Calculated properties

- Hf3SiC in Cmcm: DFT (r2SCAN) density ρ 11.65 g/cc, energy above the convex hull of competing phases 40 meV/atom, cohesive energy of the solid 7.14 eV atom⁻¹, N(EF) 0.47 per eV per atom
- Zn2SiSe4 in I-42m: hybrid DFT (HSE06) calculated min. direct gap 3.26 eV